Computed values

Q³ α-cristobalite SiO<sub>2</sub>(101) surface (4.9 SiOH nm⁻²), band of the bend of OH bonded to Si (the higher in wavenumber of 2 such; one mode per cell) at the reacting site before the step O-Ru(C5H5)* + H2O → O-Ru(OH)* + CpH (earlier: RuCp2 binds at O-H and loses Cp as CpH), 1.6 nm² cell | DFT-PBEsol (remark: such values missed their lab check in r2SCAN+rVV10) | harmonic frequency ω 1052 1/cm